ωB97M-V/SMD//B3LYP-D4 gives the second transition state in the aqueous cleavage of the Y-O bond of Y(OH)2(H2O)-OY(OH)2(H2O) (a cluster model of Y2O3) by H2O2 (keeping its O-O bond) (3 further explicit waters, etchant at 1 mol/L, a path on which the metal first binds the new group; at this point: 2 H transfers) a Y-O Wiberg bond order (bond to the leaving group) of 0.49, an intrinsic atomic orbital charge on the central Y of 1.42 e and an intrinsic atomic orbital charge on the leaving O of -0.82 e.

HISS predicts that the interstitial O$_2$ molecule in InGaZnO$_4$ (amorphous, 3 K/ps cooling) (average over sites adjacent to voids) (remark: a learned potential made the glass; not checked against measurements, and a related check on crystals missed) has an effective correlation energy U of 0.24 eV.

PBE0-D3(BJ) on a saddle from the learned potential OrbMol-v2 predicts that the gas-phase ligand exchange Ni(CH2CHCH2)2 + Al(CH3)3 → Ni(CH2CHCH2)(CH3) + Al(CH2CHCH2)(CH3)2 (remark: not checked against measurements; DFT didn't confirm this saddle) has a transition-state electronic energy relative to the separated reactants (singlet path, step 1 of 2) of -25.5 kJ/mol.

ωB97M-V/SMD//B3LYP-D4 predicts that the splitting of the Si–Si bond of the SiGe model cluster SiH(GeH$_3$)(SiH$_3$)-SiH$_3$ with water as both reactant and solvent (neat H₂O, direct path not via an adduct, 3 added explicit H₂O) (remark: this method missed its lab check) has a Gibbs energy barrier at 25 °C (largest rise from the reactants or any minimum reached first) of 143.0 kJ/mol and a log10 of the Eyring rate per bond in s⁻¹ (25 °C, in pure water) of -12.3.

PW6B95-D3(BJ)//ωB97X-D3(BJ) predicts that the gas-phase metathesis of NbI$_5$ with SiH$_3$N(CH$_3$)$_2$ to form Nb(N(CH$_3$)$_2$)I4 and SiH$_3$I (remark: not checked against measurements) has a reaction enthalpy at 298 K of -34.5 kJ/mol.

ωB97M-V//ωB97X-D3(BJ) predicts that the dissociation of PCl$_5$⁻ into PCl$_4$ and Cl⁻ in the gas phase (remark: not checked against measurements) has a dissociation energy at 0 K of 1.60 eV.

PBE0-D3(BJ)/SMD//B3LYP-D4 predicts that F⁻-mediated splitting of In(OH)F(H$_2$O)-NHIn(OH)$_2$(H$_2$O) (InN model cluster) at its In–N bond under aqueous conditions (3 additional explicit water molecules, 1 M etchant, pathway in which the metal first binds the incoming group) (remark: this method missed its lab check; the metal has fewer neighbors than in many solids, so may react far more easily than its film; the metal may hold too few waters; ωB97M-V's barriers on metals are below measured ones; forms with a further bridge, which can be much lower, were left out) has a Gibbs energy barrier at 25 °C (largest rise from the reactants or any minimum reached first) of 62.1 kJ/mol and a log10 of the Eyring rate per bond in s⁻¹ (25 °C, 1 mol/L of etchant) of 1.9.

DFT (r2SCAN) gives the La$_{\mathrm{Hf}}$–V$_{\mathrm{O}}$ pair in monoclinic HfO$_2$ (O site, CN = 3 (Hf), d$_{avg}$ = 2.08 Å, M = 0 μB (q = +1), 1 μB (q = 0)) a mass-weighted displacement ΔQ between the charge states (+1/0) of 3.35 amu^½ Å and a largest displacement of an atom between the charge states (+1/0) of 0.32 Å.

optB88-vdW//rev-vdW-DF2 gives the surface reaction AlH(CH$_3$)$_2$Cl(ads) + Ti(CH$_3$)Cl$_2$(ads) → Ti(CH$_3$)$_2$Cl$_2$(ads) + AlH(CH$_3$)Cl(ads) on Al-terminated Al$_3$Ti(110) (remark: the same calculation in rev-vdW-DF2 missed its lab check) an activation barrier from the separately adsorbed reactants of 0.53 eV.

rev-vdW-DF2 predicts that Mo(HI)N on β-Mo$_2$N(001) with both Mo and N atoms in the terminating layer (remark: this method missed its lab check) has a formation energy (against Mo(s), HI(g), NH3(g) and H2(g)) of 0.31 eV.

PBE0-D3(BJ) gives the gas-phase reaction MgCl(NHMe) → MgCl + NHMe (remark: not checked against measurements) a bond dissociation enthalpy at 298 K of 284.2 kJ/mol and a reaction entropy at 298 K and 1 bar of 148 J/(mol K).

PBE0-D3(BJ)//ωB97X-D3(BJ) predicts that the reactant complex of the gas-phase oxidative addition Ru(CO)4 + H2O → RuH(OH)(CO)4 (singlet) (remark: not checked against measurements) has an enthalpy at 298 K relative to the separated reactants of -24.8 kJ/mol.